Relaxed structures from a DFT study of P at the Σ13 (431)[-111] symmetric tilt grain boundary in fcc Cu

They can include metastable forms and reference structures, such as a clean host or a free molecule. Learned potentials proposed many of the starting structures, and made any amorphous part.

A periodic cell (203 Cu and 1 P atoms), relaxed in r2SCAN with the first 30 atoms held:
204
Lattice="8.2576 5.2632 0 -2.0644 10.5264 0 0 0 24.3957" pbc="T T T"
Cu -0.011 1.46 0
Cu 4.099 2.841 0
Cu 1.796 4.2 0
Cu 4.048 5.269 0
Cu 2.053 6.723 0
Cu -0.03 8.105 0
Cu 6.164 8.105 0
Cu 3.86 9.463 0
Cu -0.081 10.531 0
Cu 6.112 10.532 0
Cu 4.118 11.986 0
Cu 5.925 14.727 0
Cu 0.014 5.767 1.167
Cu 6.208 5.767 1.167
Cu 2.079 11.029 1.167
Cu 2.089 2.034 1.319
Cu 4.154 7.297 1.319
Cu 6.218 12.56 1.319
Cu -0.046 3.351 1.593
Cu 2.018 8.614 1.593
Cu 4.084 13.877 1.593
Cu -0.046 3.351 22.803
Cu 2.018 8.614 22.803
Cu 4.084 13.877 22.803
Cu 2.089 2.034 23.076
Cu 4.154 7.297 23.076
Cu 6.218 12.56 23.076
Cu 0.014 5.767 23.229
Cu 6.208 5.767 23.229
Cu 2.079 11.029 23.229
Cu 4.133 4.707 2.214
Cu 0.002 9.968 2.214
Cu 6.195 9.967 2.213
Cu 0.051 0.901 2.392
Cu 2.116 6.166 2.392
Cu 4.179 11.43 2.394
Cu 0.013 7.603 2.752
Cu 6.205 7.6 2.757
Cu 2.077 12.866 2.752
Cu 2.032 3.76 3.071
Cu 4.095 9.023 3.069
Cu 6.159 14.285 3.073
Cu 0.018 5.152 3.513
Cu 6.211 5.153 3.516
Cu 2.082 10.416 3.514
Cu 2.084 1.34 3.804
Cu 4.149 6.605 3.805
Cu 6.213 11.866 3.803
Cu 0 2.732 4.133
Cu 2.066 7.997 4.136
Cu 4.128 13.261 4.138
Cu 4.118 4.14 4.564
Cu -0.011 9.4 4.566
Cu 6.182 9.4 4.563
Cu 0.014 0.309 4.863
Cu 2.079 5.574 4.863
Cu 4.142 10.837 4.863
Cu 0.011 6.988 5.211
Cu 6.205 6.985 5.225
Cu 2.077 12.253 5.213
Cu 2.057 3.14 5.566
Cu 4.121 8.407 5.567
Cu 6.184 13.664 5.569
Cu -0.001 4.543 5.932
Cu 6.193 4.548 5.94
Cu 2.063 9.81 5.935
Cu 4.135 5.986 6.262
Cu 0.005 11.248 6.262
Cu 6.196 11.244 6.261
Cu 0.01 2.127 6.621
Cu 2.072 7.394 6.622
Cu 4.139 12.656 6.63
Cu 4.121 3.543 6.982
Cu -0.009 8.803 6.988
Cu 6.186 8.802 6.983
Cu 2.055 4.957 7.328
Cu 4.119 10.228 7.336
Cu 6.187 15.483 7.327
Cu 0.011 6.386 7.63
Cu 2.08 11.655 7.635
Cu 6.212 6.381 7.67
Cu 4.125 7.804 8.041
Cu 2.067 2.535 8.053
Cu 6.193 13.047 8.054
Cu -0.012 3.923 8.391
Cu 2.048 9.197 8.396
Cu 4.113 14.461 8.403
Cu 4.122 5.381 8.681
Cu -0.005 10.645 8.682
Cu 6.177 10.633 8.686
Cu 0.042 1.505 9.117
Cu 2.087 6.769 9.106
Cu 4.166 12.045 9.14
Cu 4.11 2.929 9.44
Cu -0.01 8.18 9.445
Cu 6.179 8.184 9.435
Cu 2.027 4.369 9.804
Cu 4.076 9.639 9.808
Cu 6.181 14.861 9.765
Cu -0.001 5.811 9.984
Cu 2.065 11.101 10
Cu 6.223 5.83 10.072
Cu 4.131 7.201 10.529
Cu 2.093 1.92 10.602
Cu 6.242 12.42 10.617
Cu -0.032 3.242 10.876
Cu 2.026 8.496 10.868
Cu 4.101 13.765 10.88
Cu 4.116 4.777 11.031
Cu -0.013 10.031 11.032
Cu 6.174 9.989 11.036
Cu 0.24 1.054 12.164
Cu 2.065 3.82 12.197
P 6.269 5.182 12.2
Cu 0.053 5.274 12.205
Cu 2.323 6.338 12.165
Cu 6.191 7.59 12.192
Cu 0.008 7.702 12.188
Cu 4.136 9.025 12.197
Cu 2.161 10.495 12.207
Cu 4.391 11.571 12.167
Cu 2.059 12.918 12.189
Cu 6.189 14.347 12.199
Cu 4.106 4.767 13.361
Cu -0.022 10.021 13.367
Cu 6.164 9.982 13.363
Cu -0.038 3.228 13.513
Cu 2.017 8.478 13.519
Cu 4.096 13.752 13.509
Cu 2.083 1.91 13.778
Cu 6.232 12.409 13.766
Cu 4.117 7.19 13.853
Cu 6.209 5.824 14.327
Cu -0.018 5.803 14.423
Cu 2.048 11.093 14.408
Cu 2.016 4.362 14.59
Cu 4.061 9.63 14.585
Cu 6.17 14.849 14.634
Cu 4.101 2.922 14.951
Cu -0.02 8.171 14.95
Cu 6.168 8.177 14.96
Cu 0.033 1.496 15.275
Cu 2.076 6.76 15.29
Cu 4.154 12.037 15.255
Cu 4.111 5.375 15.711
Cu -0.018 10.637 15.716
Cu 6.161 10.627 15.71
Cu -0.023 3.913 16.003
Cu 2.035 9.187 16
Cu 4.103 14.454 15.991
Cu 2.058 2.527 16.338
Cu 4.115 7.796 16.349
Cu 6.183 13.039 16.342
Cu 6.204 6.375 16.723
Cu 0.001 6.378 16.769
Cu 2.07 11.649 16.764
Cu 2.046 4.949 17.067
Cu 4.107 10.221 17.057
Cu 6.176 15.475 17.069
Cu 4.113 3.538 17.413
Cu -0.019 8.796 17.411
Cu 6.175 8.796 17.413
Cu 0.003 2.12 17.771
Cu 2.065 7.387 17.773
Cu 4.131 12.65 17.765
Cu 4.129 5.981 18.13
Cu -0.004 11.242 18.135
Cu 6.187 11.238 18.135
Cu -0.008 4.536 18.463
Cu 6.188 4.543 18.455
Cu 2.054 9.803 18.461
Cu 2.051 3.133 18.829
Cu 4.113 8.402 18.827
Cu 6.178 13.658 18.828
Cu 0.005 6.982 19.184
Cu 6.2 6.98 19.168
Cu 2.071 12.248 19.183
Cu 0.009 0.305 19.532
Cu 2.074 5.568 19.532
Cu 4.137 10.833 19.531
Cu 4.116 4.137 19.831
Cu -0.016 9.397 19.832
Cu 6.177 9.396 19.833
Cu -0.003 2.727 20.261
Cu 2.061 7.992 20.262
Cu 4.127 13.257 20.259
Cu 2.081 1.335 20.593
Cu 4.145 6.601 20.59
Cu 6.21 11.86 20.593
Cu 0.015 5.146 20.883
Cu 6.208 5.149 20.879
Cu 2.079 10.412 20.882
Cu 2.029 3.756 21.322
Cu 4.092 9.021 21.325
Cu 6.157 14.282 21.324
Cu 0.01 7.598 21.642
Cu 6.204 7.598 21.636
Cu 2.074 12.863 21.642
Cu 0.049 0.9 22.004
Cu 2.114 6.161 22.005
Cu 4.178 11.427 22.003
Cu 4.129 4.702 22.183
Cu 0 9.963 22.184
Cu 6.193 9.963 22.184

A periodic cell (204 Cu and 1 P atoms), relaxed in r2SCAN with the first 30 atoms held:
205
Lattice="8.2576 5.2632 0 -2.0644 10.5264 0 0 0 24.3957" pbc="T T T"
Cu -0.011 1.46 0
Cu 4.099 2.841 0
Cu 1.796 4.2 0
Cu 4.048 5.269 0
Cu 2.053 6.723 0
Cu -0.03 8.105 0
Cu 6.164 8.105 0
Cu 3.86 9.463 0
Cu -0.081 10.531 0
Cu 6.112 10.532 0
Cu 4.118 11.986 0
Cu 5.925 14.727 0
Cu 0.014 5.767 1.167
Cu 6.208 5.767 1.167
Cu 2.079 11.029 1.167
Cu 2.089 2.034 1.319
Cu 4.154 7.297 1.319
Cu 6.218 12.56 1.319
Cu -0.046 3.351 1.593
Cu 2.018 8.614 1.593
Cu 4.084 13.877 1.593
Cu -0.046 3.351 22.803
Cu 2.018 8.614 22.803
Cu 4.084 13.877 22.803
Cu 2.089 2.034 23.076
Cu 4.154 7.297 23.076
Cu 6.218 12.56 23.076
Cu 0.014 5.767 23.229
Cu 6.208 5.767 23.229
Cu 2.079 11.029 23.229
Cu 4.125 4.691 2.2
Cu 6.19 9.946 2.201
Cu 0.001 9.954 2.208
Cu 0.053 0.882 2.371
Cu 2.115 6.16 2.382
Cu 4.18 11.408 2.378
Cu 6.205 7.588 2.735
Cu 2.075 12.854 2.743
Cu 0.015 7.592 2.75
Cu 2.03 3.754 3.051
Cu 4.095 9.005 3.07
Cu 6.16 14.266 3.058
Cu 0.015 5.139 3.501
Cu 6.206 5.125 3.49
Cu 2.08 10.396 3.509
Cu 4.145 6.585 3.788
Cu 6.214 11.836 3.786
Cu 0.02 11.851 3.791
Cu 0.003 2.714 4.096
Cu 2.067 7.978 4.133
Cu 4.129 13.224 4.112
Cu 4.114 4.115 4.539
Cu 6.184 9.368 4.548
Cu -0.01 9.379 4.559
Cu 0.012 0.277 4.821
Cu 2.077 5.555 4.846
Cu 4.142 10.799 4.85
Cu 0.015 6.965 5.202
Cu 6.2 6.957 5.168
Cu 2.076 12.225 5.197
Cu 2.063 3.124 5.532
Cu 6.186 13.616 5.533
Cu 4.122 8.371 5.565
Cu 0.006 4.52 5.902
Cu 6.185 4.497 5.885
Cu 2.065 9.779 5.932
Cu 4.123 5.949 6.235
Cu 0.004 11.221 6.243
Cu 6.201 11.191 6.24
Cu 0.012 2.105 6.536
Cu 2.08 7.36 6.624
Cu 4.144 12.598 6.592
Cu 4.122 3.508 6.951
Cu -0.007 8.761 6.976
Cu 6.184 8.758 6.962
Cu 2.062 4.931 7.315
Cu 4.121 10.179 7.334
Cu 6.177 15.42 7.254
Cu 0.027 6.342 7.607
Cu 6.184 6.338 7.554
Cu 2.094 11.623 7.616
Cu 2.092 2.51 8.005
Cu 6.206 12.969 8.004
Cu 4.127 7.743 8.059
Cu -0.013 3.899 8.34
Cu 4.098 14.369 8.325
Cu 2.051 9.137 8.392
Cu 0.006 10.592 8.639
Cu 4.112 5.329 8.668
Cu 6.177 10.587 8.676
Cu 0.015 1.515 8.894
Cu 2.113 6.717 9.145
Cu 4.192 11.998 9.139
Cu 4.127 2.887 9.431
Cu 0.007 8.101 9.434
Cu 6.166 8.151 9.407
Cu 6.154 14.706 9.673
Cu 2.004 4.3 9.786
Cu 4.08 9.572 9.796
Cu -0.01 5.738 9.946
Cu 6.185 5.732 9.889
Cu 2.075 11.046 9.955
Cu 2.15 1.895 10.596
Cu 4.213 7.137 10.663
Cu 6.258 12.387 10.679
Cu -0.029 3.168 10.897
Cu 2.047 8.459 10.891
Cu 4.085 13.725 10.901
P 0.035 0.763 11.001
Cu 4.073 4.721 11.023
Cu 0.01 9.955 11.009
Cu 6.166 9.962 11.029
Cu 2.063 3.832 12.225
Cu 0.051 5.272 12.167
Cu 6.158 5.342 12.172
Cu 4.133 9.085 12.206
Cu 2.138 10.53 12.175
Cu 6.188 14.386 12.208
Cu 2.316 6.341 12.286
Cu 0.032 7.705 12.253
Cu 4.382 11.614 12.309
Cu 2.081 12.961 12.26
Cu 6.219 7.771 12.373
Cu 0.017 1.03 13.156
Cu 4.108 4.786 13.379
Cu 0.027 10.062 13.394
Cu 6.177 10.093 13.375
Cu 2.051 8.533 13.538
Cu 4.115 13.827 13.542
Cu 0.01 3.392 13.654
Cu 4.176 7.199 13.826
Cu 6.257 12.5 13.801
Cu 2.152 2.002 13.919
Cu 0.029 5.881 14.396
Cu 2.105 11.141 14.393
Cu 6.188 5.825 14.461
Cu 2.052 4.428 14.641
Cu 4.096 9.658 14.602
Cu 6.173 14.88 14.687
Cu 4.158 2.975 15
Cu 0.007 8.228 14.981
Cu 6.193 8.223 14.982
Cu 2.114 6.819 15.297
Cu 4.194 12.068 15.277
Cu 0.029 1.583 15.458
Cu 4.126 5.411 15.747
Cu 0.001 10.695 15.733
Cu 6.203 10.673 15.721
Cu 2.062 9.241 16.011
Cu 6.195 3.948 16.059
Cu 0.006 4.002 16.073
Cu 2.089 2.596 16.408
Cu 4.141 7.831 16.358
Cu 6.21 13.072 16.382
Cu 0.031 6.429 16.774
Cu 6.205 6.413 16.816
Cu 2.094 11.687 16.768
Cu 2.074 5.008 17.107
Cu 4.135 10.25 17.073
Cu 6.197 15.505 17.127
Cu 4.136 3.575 17.449
Cu 0.004 8.843 17.423
Cu 6.196 8.829 17.43
Cu 0.018 2.169 17.85
Cu 2.086 7.432 17.786
Cu 4.15 12.67 17.794
Cu 6.212 11.262 18.15
Cu 4.141 6.015 18.165
Cu 0.015 11.283 18.152
Cu 0.012 4.584 18.496
Cu 6.202 4.563 18.498
Cu 2.076 9.842 18.469
Cu 4.13 8.429 18.845
Cu 2.067 3.176 18.872
Cu 6.196 13.679 18.857
Cu 0.023 7.017 19.193
Cu 6.211 7.009 19.218
Cu 2.085 12.275 19.198
Cu 4.153 10.852 19.545
Cu 0.024 0.326 19.567
Cu 2.089 5.603 19.558
Cu 0 9.424 19.838
Cu 6.191 9.417 19.845
Cu 4.126 4.16 19.853
Cu 0.008 2.755 20.298
Cu 2.073 8.019 20.271
Cu 4.135 13.27 20.278
Cu 2.09 1.359 20.604
Cu 4.154 6.622 20.609
Cu 6.22 11.877 20.601
Cu 0.026 5.174 20.892
Cu 6.217 5.162 20.898
Cu 2.091 10.432 20.886
Cu 4.1 9.038 21.341
Cu 6.166 14.295 21.344
Cu 2.036 3.78 21.354
Cu 0.014 7.614 21.65
Cu 6.206 7.613 21.663
Cu 2.078 12.877 21.656
Cu 0.055 0.906 22.017
Cu 2.118 6.179 22.013
Cu 4.183 11.436 22.011
Cu 4.136 4.716 22.19
Cu 0.011 9.977 22.184
Cu 6.202 9.98 22.186

A periodic cell (203 Cu and 1 P atoms), relaxed in r2SCAN with the first 30 atoms held:
204
Lattice="8.2576 5.2632 0 -2.0644 10.5264 0 0 0 24.3957" pbc="T T T"
Cu -0.011 1.46 0
Cu 4.099 2.841 0
Cu 1.796 4.2 0
Cu 4.048 5.269 0
Cu 2.053 6.723 0
Cu -0.03 8.105 0
Cu 6.164 8.105 0
Cu 3.86 9.463 0
Cu -0.081 10.531 0
Cu 6.112 10.532 0
Cu 4.118 11.986 0
Cu 5.925 14.727 0
Cu 0.014 5.767 1.167
Cu 6.208 5.767 1.167
Cu 2.079 11.029 1.167
Cu 2.089 2.034 1.319
Cu 4.154 7.297 1.319
Cu 6.218 12.56 1.319
Cu -0.046 3.351 1.593
Cu 2.018 8.614 1.593
Cu 4.084 13.877 1.593
Cu -0.046 3.351 22.803
Cu 2.018 8.614 22.803
Cu 4.084 13.877 22.803
Cu 2.089 2.034 23.076
Cu 4.154 7.297 23.076
Cu 6.218 12.56 23.076
Cu 0.014 5.767 23.229
Cu 6.208 5.767 23.229
Cu 2.079 11.029 23.229
Cu 4.117 4.688 2.207
Cu -0.012 9.947 2.205
Cu 6.182 9.95 2.21
Cu 0.042 0.889 2.389
Cu 2.109 6.154 2.392
Cu 4.172 11.417 2.392
Cu 0.002 7.587 2.755
Cu 6.196 7.589 2.757
Cu 2.066 12.852 2.758
Cu 2.018 3.745 3.079
Cu 4.081 9.007 3.082
Cu 6.145 14.271 3.076
Cu -0.001 5.132 3.513
Cu 6.191 5.133 3.513
Cu 2.061 10.395 3.511
Cu 2.064 1.317 3.798
Cu 4.131 6.582 3.806
Cu 6.194 11.846 3.806
Cu -0.019 2.709 4.136
Cu 2.046 7.973 4.14
Cu 4.111 13.24 4.135
Cu 4.095 4.12 4.565
Cu -0.04 9.374 4.56
Cu 6.155 9.378 4.568
Cu -0.016 0.282 4.863
Cu 2.053 5.553 4.87
Cu 4.114 10.811 4.868
Cu -0.013 6.961 5.212
Cu 6.179 6.962 5.214
Cu 2.049 12.227 5.213
Cu 2.027 3.11 5.566
Cu 4.093 8.367 5.579
Cu 6.155 13.635 5.575
Cu -0.034 4.509 5.931
Cu 6.16 4.517 5.939
Cu 2.028 9.771 5.934
Cu 4.099 5.955 6.272
Cu -0.036 11.212 6.252
Cu 6.164 11.215 6.267
Cu -0.025 2.09 6.627
Cu 2.043 7.369 6.641
Cu 4.108 12.623 6.626
Cu 4.08 3.51 6.989
Cu -0.059 8.763 6.988
Cu 6.148 8.765 6.994
Cu 2.012 4.923 7.33
Cu 4.092 10.169 7.326
Cu 6.136 15.447 7.342
Cu -0.031 6.347 7.621
Cu 6.162 6.359 7.632
Cu 2.044 11.623 7.607
Cu 2.004 2.511 8.046
Cu 4.086 7.757 8.094
Cu 6.134 13.008 8.078
Cu -0.072 3.88 8.393
Cu 1.986 9.147 8.425
Cu 4.06 14.4 8.408
Cu 4.06 5.321 8.696
Cu -0.081 10.604 8.675
Cu 6.109 10.602 8.699
Cu -0.018 1.473 9.135
Cu 2.055 6.72 9.118
Cu 4.099 11.988 9.164
Cu -0.072 8.106 9.446
Cu 4.075 2.857 9.486
Cu 6.123 8.162 9.474
Cu 1.975 4.302 9.8
P 1.924 11.063 9.842
Cu 6.095 14.846 9.806
Cu 3.973 9.593 9.855
Cu -0.057 5.759 9.954
Cu 6.129 5.783 9.959
Cu 2.09 1.852 10.681
Cu 4.141 7.129 10.679
Cu 6.189 12.399 10.665
Cu -0.042 3.185 10.897
Cu 4.095 13.733 10.936
Cu 4.078 4.714 11.045
Cu 1.995 8.314 10.965
Cu -0.054 9.936 11.013
Cu 6.129 9.997 11.045
Cu 2.169 10.561 11.98
Cu 2.07 3.805 12.201
Cu 0.065 5.254 12.164
Cu 6.263 5.283 12.173
Cu 4.151 9.07 12.235
Cu 6.208 14.343 12.213
Cu 0.26 1.063 12.34
Cu 0.01 7.681 12.296
Cu 6.23 7.699 12.253
Cu 2.114 12.999 12.365
Cu 2.284 6.306 12.511
Cu 4.392 11.593 12.485
Cu 0.04 10.069 13.341
Cu 4.151 4.808 13.382
Cu 6.226 10.052 13.383
Cu 0 3.265 13.544
Cu 2.074 8.603 13.525
Cu 4.154 13.835 13.568
Cu 2.13 1.946 13.834
Cu 4.218 7.218 13.846
Cu 6.283 12.481 13.856
Cu 2.151 11.12 14.276
Cu 0.058 5.864 14.383
Cu 6.253 5.86 14.398
Cu 2.056 4.401 14.595
Cu 4.141 9.661 14.617
Cu 6.207 14.936 14.601
Cu 4.151 2.954 14.968
Cu 0.035 8.234 14.963
Cu 6.223 8.221 14.979
Cu 0.075 1.54 15.293
Cu 2.14 6.819 15.26
Cu 4.201 12.064 15.28
Cu 4.157 5.408 15.726
Cu 0.049 10.678 15.694
Cu 6.226 10.674 15.727
Cu 0.021 3.967 16.009
Cu 6.217 3.964 16.016
Cu 2.094 9.242 15.994
Cu 2.097 2.569 16.349
Cu 4.162 7.828 16.357
Cu 6.228 13.096 16.355
Cu 2.117 11.673 16.72
Cu 0.048 6.421 16.755
Cu 6.24 6.415 16.767
Cu 2.087 4.993 17.064
Cu 4.157 10.251 17.076
Cu 6.225 15.516 17.068
Cu 4.15 3.562 17.416
Cu 0.028 8.836 17.409
Cu 6.215 8.83 17.423
Cu 0.038 2.157 17.777
Cu 2.103 7.421 17.765
Cu 4.165 12.677 17.773
Cu 4.161 6.007 18.142
Cu 0.038 11.274 18.126
Cu 6.227 11.274 18.142
Cu 0.026 4.574 18.463
Cu 6.221 4.567 18.465
Cu 2.094 9.836 18.454
Cu 2.079 3.165 18.831
Cu 4.144 8.423 18.836
Cu 6.211 13.689 18.832
Cu 0.036 7.011 19.181
Cu 6.229 7.006 19.188
Cu 2.1 12.267 19.171
Cu 0.038 0.329 19.534
Cu 2.1 5.594 19.533
Cu 4.165 10.854 19.538
Cu 4.138 4.154 19.831
Cu 0.012 9.422 19.827
Cu 6.203 9.419 19.835
Cu 0.017 2.751 20.263
Cu 2.082 8.014 20.26
Cu 4.146 13.274 20.262
Cu 2.1 1.357 20.586
Cu 4.163 6.617 20.593
Cu 6.229 11.883 20.593
Cu 0.034 5.169 20.88
Cu 6.227 5.165 20.881
Cu 2.098 10.43 20.878
Cu 2.042 3.773 21.331
Cu 4.106 9.034 21.333
Cu 6.172 14.298 21.33
Cu 0.02 7.614 21.645
Cu 6.213 7.612 21.647
Cu 2.084 12.874 21.641
Cu 0.057 0.912 22.002
Cu 2.122 6.177 22.003
Cu 4.185 11.439 22.005
Cu 4.142 4.716 22.18
Cu 0.013 9.983 22.176
Cu 6.207 9.981 22.18

A periodic cell (203 Cu and 1 P atoms), relaxed in r2SCAN with the first 30 atoms held:
204
Lattice="8.2576 5.2632 0 -2.0644 10.5264 0 0 0 24.3957" pbc="T T T"
Cu -0.011 1.46 0
Cu 4.099 2.841 0
Cu 1.796 4.2 0
Cu 4.048 5.269 0
Cu 2.053 6.723 0
Cu -0.03 8.105 0
Cu 6.164 8.105 0
Cu 3.86 9.463 0
Cu -0.081 10.531 0
Cu 6.112 10.532 0
Cu 4.118 11.986 0
Cu 5.925 14.727 0
Cu 0.014 5.767 1.167
Cu 6.208 5.767 1.167
Cu 2.079 11.029 1.167
Cu 2.089 2.034 1.319
Cu 4.154 7.297 1.319
Cu 6.218 12.56 1.319
Cu -0.046 3.351 1.593
Cu 2.018 8.614 1.593
Cu 4.084 13.877 1.593
Cu -0.046 3.351 22.803
Cu 2.018 8.614 22.803
Cu 4.084 13.877 22.803
Cu 2.089 2.034 23.076
Cu 4.154 7.297 23.076
Cu 6.218 12.56 23.076
Cu 0.014 5.767 23.229
Cu 6.208 5.767 23.229
Cu 2.079 11.029 23.229
Cu 4.123 4.692 2.21
Cu -0.006 9.955 2.21
Cu 6.187 9.955 2.21
Cu 0.046 0.891 2.39
Cu 2.112 6.158 2.391
Cu 4.176 11.419 2.392
Cu 0.008 7.591 2.755
Cu 6.199 7.591 2.753
Cu 2.071 12.856 2.755
Cu 2.024 3.748 3.073
Cu 4.088 9.009 3.076
Cu 6.152 14.271 3.078
Cu 0.007 5.137 3.512
Cu 6.201 5.136 3.511
Cu 2.072 10.402 3.513
Cu 2.074 1.324 3.803
Cu 4.137 6.585 3.809
Cu 6.203 11.848 3.805
Cu -0.009 2.715 4.132
Cu 2.057 7.983 4.137
Cu 4.119 13.24 4.138
Cu 4.104 4.121 4.565
Cu -0.025 9.382 4.564
Cu 6.167 9.38 4.566
Cu -0.001 0.288 4.865
Cu 2.063 5.553 4.862
Cu 4.128 10.812 4.867
Cu -0.003 6.968 5.209
Cu 6.191 6.967 5.209
Cu 2.063 12.233 5.213
Cu 2.041 3.116 5.567
Cu 4.108 8.377 5.577
Cu 6.169 13.638 5.576
Cu -0.021 4.517 5.931
Cu 6.175 4.516 5.93
Cu 2.046 9.79 5.937
Cu 4.112 5.953 6.279
Cu -0.012 11.221 6.261
Cu 6.177 11.214 6.265
Cu -0.005 2.1 6.622
Cu 2.057 7.37 6.615
Cu 4.125 12.616 6.63
Cu 4.101 3.515 6.993
Cu -0.03 8.778 6.987
Cu 6.164 8.77 6.993
Cu 2.029 4.927 7.329
Cu 4.092 10.181 7.343
Cu 6.165 15.453 7.333
Cu -0.012 6.36 7.615
Cu 6.185 6.359 7.62
Cu 2.06 11.637 7.635
Cu 2.044 2.497 8.062
Cu 4.108 7.749 8.075
Cu 6.181 13.014 8.074
Cu -0.04 3.886 8.394
Cu 2.019 9.156 8.393
Cu 4.112 14.397 8.372
Cu 4.082 5.346 8.714
Cu -0.043 10.609 8.686
Cu 6.142 10.593 8.685
Cu 0.005 1.477 9.12
Cu 2.054 6.763 9.088
Cu 4.147 11.977 9.149
Cu 4.095 2.889 9.475
Cu 6.136 8.142 9.476
Cu -0.03 8.155 9.453
Cu 1.999 4.34 9.797
Cu 4.033 9.53 9.817
Cu 6.129 14.854 9.808
Cu -0.038 5.786 9.947
Cu 6.185 5.782 9.949
Cu 2.032 11.044 9.961
Cu 2.057 1.853 10.627
Cu 6.223 12.416 10.642
Cu 4.115 7.015 10.753
Cu -0.044 3.211 10.879
Cu 2.021 8.407 10.928
Cu 4.092 13.721 10.898
P 4.126 4.639 10.998
Cu -0.017 9.976 11.035
Cu 6.125 10.002 11.029
Cu 2.057 3.822 12.178
Cu 0.015 5.267 12.158
Cu 6.281 5.267 12.168
Cu 4.132 9.052 12.205
Cu 2.149 10.517 12.166
Cu 6.202 14.338 12.206
Cu 0.25 1.072 12.295
Cu 0.013 7.7 12.269
Cu 6.235 7.704 12.253
Cu 4.389 11.586 12.307
Cu 2.09 12.923 12.261
Cu 2.179 6.342 12.604
Cu 4.12 4.808 13.278
Cu 6.178 10.048 13.371
Cu -0.006 10.064 13.367
Cu -0.003 3.278 13.532
Cu 2.051 8.582 13.573
Cu 4.13 13.793 13.552
Cu 2.116 1.953 13.809
Cu 4.197 7.224 13.841
Cu 6.249 12.464 13.824
Cu 0.034 5.859 14.38
Cu 6.224 5.856 14.388
Cu 2.087 11.136 14.381
Cu 2.045 4.403 14.581
Cu 4.1 9.67 14.604
Cu 6.166 14.923 14.598
Cu 4.13 2.975 14.936
Cu -0.004 8.225 14.969
Cu 6.208 8.221 14.966
Cu 0.054 1.538 15.274
Cu 2.113 6.809 15.282
Cu 4.175 12.064 15.289
Cu 4.135 5.404 15.673
Cu 0.005 10.674 15.715
Cu 6.204 10.671 15.715
Cu 0.005 3.963 16.003
Cu 6.192 3.962 16.008
Cu 2.062 9.237 16.016
Cu 2.08 2.568 16.34
Cu 4.143 7.83 16.349
Cu 6.203 13.091 16.349
Cu 0.027 6.414 16.756
Cu 6.218 6.415 16.756
Cu 2.089 11.687 16.753
Cu 2.072 4.986 17.06
Cu 4.135 10.251 17.073
Cu 6.195 15.512 17.066
Cu 4.133 3.571 17.404
Cu 0 8.83 17.417
Cu 6.198 8.829 17.415
Cu 0.021 2.153 17.769
Cu 2.084 7.419 17.769
Cu 4.148 12.681 17.776
Cu 4.143 6.005 18.119
Cu 0.015 11.272 18.134
Cu 6.21 11.271 18.136
Cu 0.011 4.568 18.459
Cu 6.202 4.57 18.461
Cu 2.073 9.835 18.463
Cu 2.067 3.161 18.829
Cu 4.129 8.423 18.833
Cu 6.193 13.688 18.835
Cu 0.021 7.007 19.182
Cu 6.213 7.007 19.181
Cu 2.086 12.273 19.18
Cu 0.022 0.328 19.532
Cu 2.088 5.591 19.53
Cu 4.153 10.854 19.537
Cu 4.128 4.157 19.827
Cu -0.004 9.42 19.833
Cu 6.191 9.419 19.831
Cu 0.008 2.749 20.258
Cu 2.07 8.013 20.259
Cu 4.136 13.275 20.264
Cu 2.09 1.355 20.59
Cu 4.154 6.616 20.585
Cu 6.22 11.88 20.592
Cu 0.026 5.165 20.88
Cu 6.218 5.167 20.879
Cu 2.089 10.43 20.88
Cu 2.036 3.771 21.329
Cu 4.1 9.033 21.33
Cu 6.164 14.298 21.333
Cu 0.014 7.611 21.644
Cu 6.208 7.611 21.644
Cu 2.079 12.875 21.645
Cu 0.053 0.913 22.002
Cu 2.118 6.175 22.002
Cu 4.182 11.437 22.004
Cu 4.137 4.716 22.178
Cu 0.008 9.979 22.18
Cu 6.201 9.977 22.18
